Calculated properties

[r2SCAN] Ti2VAuC [P4/mmm]: d ln M/d ln V = 1.90, hydrostatic bulk modulus = 184 GPa
[r2SCAN+U] triclinic AgCrOF4 [P-1, no. 2]: d ln M/d ln V = 0.00, hydrostatic bulk modulus = 48.8 GPa
[r2SCAN] trigonal InAlRuO6 [P-31c, no. 163]: d ln M/d ln V = 0.06, hydrostatic bulk modulus = 177 GPa
[r2SCAN+U] monoclinic MnScF5 [C2/c, no. 15]: d ln M/d ln V = 0.02, hydrostatic bulk modulus = 69.5 GPa
[r2SCAN] BaSr2CaAg [P4/mmm]: d ln M/d ln V = 0.08, hydrostatic bulk modulus = 17.0 GPa
[r2SCAN] BaCr5S8 [C2/m]: d ln M/d ln V = 0.35, hydrostatic bulk modulus = 69.5 GPa
[r2SCAN] rhombohedral Ba2SrPd9 [R-3m, no. 166]: d ln M/d ln V = 8.24, hydrostatic bulk modulus = 95.2 GPa
[r2SCAN] MnV3Se6 [R3]: d ln M/d ln V = 0.48, hydrostatic bulk modulus = 79.2 GPa